DFT results

formula  symmetry  method  result
Fr2Ag2ZrTe4  C222  r²SCAN+rVV10  nearest neighbours (Zr–Te) 2.76 Å; nearest neighbours (Ag–Te) 2.82 Å; nearest neighbours (Fr–Te) 3.95 Å
Sn3AgHf5  #193  DFT-r2SCAN  interband ε2 (0.5 eV) 56; interband ε2 (0.75 eV) 33; interband ε2 (1 eV) 26; interband ε2 (1.25 eV) 28; interband ε2 (1.5 eV) 21; interband ε2 (2 eV) 18
Au3PdTi8  #123  DFT-r2SCAN  colour CIELAB (L*) 82; colour CIELAB (a*) -3; colour CIELAB (b*) 2; colour CIELAB (C*) 3
titanium(IV) telluride  #166  r²SCAN+rVV10  absorption of a small sphere in water (400 to 700 nm) 13 μm²/μm³; absorption of a small sphere in water (700 to 1350 nm) 9.3 μm²/μm³